Computed values

| compound | symmetry | system | method | remark | result |
|---|---|---|---|---|---|
| Ba<sub>3</sub>Ag<sub>2</sub> | R-3, #148 | La<sub>Ba</sub> center (14-fold site), 1 out of 18 | PBEsol | - | substitution energy 0.3 eV |
| Hf2Sn2S3Se5 | P3m1 | - | rev-vdW-DF2 | - | calculated largest E<sub>g</sub> near the Fermi energy 0.396 eV; calculated electronic gap between occupied and empty levels 0.396 eV |
| Hf<sub>2</sub>Au<sub>2</sub>In | P4<sub>2</sub>/mnm, #136 | (101) facet, film 10.2 angstroms in thickness | r2SCAN | - | avg. NN distance r<sub>NN</sub> 2.780 Å; film thickness t from the outermost nuclear positions 8.562 Å; shortest nearest-neighbor distance 2.692 Å |
| WMoRu<sub>5</sub>Co | Amm2, #38 | W<sub>Co</sub><sup>×</sup> center, supercell of 32 atoms | r2SCAN+rVV10 | - | electronic DOS in a window of about ±0.4 eV centered on the Fermi energy 0.861 states/eV per atom |
| NbPt | - | thin (100)-oriented layer, roughly 9 Å in thickness, outermost Nb sites occupied by V | PBEsol+SOC | - | magnetization M 0.2 μB per atom |
| BaMnCO<sub>3</sub>F<sub>2</sub> | P6<sub>3</sub>/m, #176 | v<sub>Ba</sub><sup>×</sup> center, relative to the pure elements, supercell of 48 atoms | r2SCAN | doubtful: the cell's symmetry or starting geometry may have kept it from a lower structure | formation enthalpy 7.6 eV |
| HgSbAs | R3m, #160 | (11-20) facet, film 5.8 angstroms in thickness | TM | - | ionization energy 4.5 eV |
| HfMoN2 | Pnma | (100) surface, 8.1 Å film | r2SCAN | doubtful: the cell's symmetry or starting geometry may have kept it from a lower structure | E<sub>vac</sub> − E<sub>F</sub> 4.5 eV |
| C15 ZrMo2 | Fd-3m | neutral Zr-on-Mo antisite, 24-atom cell | PBEsol | - | electronic DOS in a window of about ±0.4 eV centered on the Fermi energy 0.692 states/eV per atom |
| PdGeBi | C2/m | - | PBEsol | - | average volume per atom 22 A^3/atom |
| CuFeCoSnGe | Pmma, #51 | - | PET-OMat-S (machine-learned potential) | - | enthalpy of formation 0.0 eV atom⁻¹ |
| NaAg<sub>2</sub>Cl<sub>3</sub> | I4/mmm, #139 | (001) facet, film 16.4 angstroms in thickness | r2SCAN | - | E<sub>vac</sub> − E<sub>CBM</sub> 3.9 eV |
| La2PdAl2 | C2/m | Ga substituting for Al (4-fold site), 1 in 12 | HSE06 | - | electronic DOS in a window of about ±0.4 eV centered on the Fermi energy 0.647 states/eV per atom |
| AuBi | - | thin (110)-oriented layer, roughly 10 Å in thickness, outermost Au sites occupied by Cu | HISS+SOC | - | E<sub>vac</sub> − E<sub>F</sub> 4.1 eV |
| Fe4TmSi2(1 0 0) | P4_2/mnm | film thickness 3.5 Å | PBEsol | - | magnetization M 1.2 μB per atom |
| LiSb<sub>3</sub>O<sub>4</sub>Cl<sub>2</sub> | Amm2, #38 | (110) facet, film 5.6 angstroms in thickness | HSE06 | doubtful: the cell's symmetry or starting geometry may have kept it from a lower structure | E<sub>surf</sub> 0.3 J/m^2 |
| FePt<sub>2</sub>Cu | Pmmm, #47 | Ru<sub>Fe</sub> center, 1 out of 8 | GAM | doubtful: it includes the strain energy of another functional's geometry | substitution energy 1.4 eV |
| Ga4NAs3 | Pm | Si substituting for N, 1 in 4 | BEEF-vdW | - | calculated electronic gap between occupied and empty levels 0.000 eV |
| In<sub>6</sub>Se<sub>5</sub>S | P3m1, #156 | Ga<sub>In</sub> center (site 2 of 6), 1 out of 18 | r2SCAN+D3(BJ) | - | a-axis length 3.984 Å; lattice parameter c 25.07 Å; ⟨d⟩ from the doped site to its 4 NNs 2.513 Å; ΔV/V (per-atom volumes) -0.959 % |
| A15 V<sub>3</sub>Al | - | - | OFR2 | - | electronic DOS in a window of about ±0.4 eV centered on the Fermi energy 1.384 states/eV per atom; spin polarization around the Fermi energy -6.90 %; maximum spin magnetic moment on a single atom 0.354 Bohr magnetons |
| AlB<sub>4</sub>N<sub>3</sub>P<sub>2</sub> | Imm2, #44 | Ge<sub>P</sub> center, 1 out of 10 | HSE06 | doubtful: it includes the strain energy of another functional's geometry | substitution energy 3.9 eV |
| In<sub>2</sub>Ga<sub>5</sub>P<sub>2</sub>As<sub>5</sub> | Imm2, #44 | - | r2SCAN | - | a-axis length 4.042 Å; b-axis length 4.049 Å; lattice parameter c 40.28 Å |
| LiAgMoO4 | I-4 | (100) surface, 12.6 Å film | HSE06 | - | E<sub>surf</sub> 0.2 J/m^2 |
| LaMnSiN | P4/nmm, #129 | B<sub>i</sub><sup>×</sup> center, relative to the pure elements, supercell of 32 atoms | LDA | doubtful: it includes the strain energy of another functional's geometry | formation enthalpy -0.4 eV |